DFT results

| formula | space group | method | ΔE_f [eV/atom] | experimental value |
|---|---|---|---|---|
| calcium zirconate | Amm2 | vdW-DF | -3.5 | CaZrO3 (Pnma): formation enthalpy = -1765.2 kJ/mol (298 K) |
| NbPtSTe₃ | P3m1 | rVV10 | -0.4 | - |